Simulation summary

Q: What does PBEsol give for randomly placed Si atoms on Rh sites in Rh in Fm-3m (5.8 per 100 lattice sites)?
A: The typical d_NN(Si–Si) is 3.49 Å, the typical separation of Si from its nearest Rh neighbour is 2.58 Å and the typical d_NN(Rh–Rh) is 2.64 Å.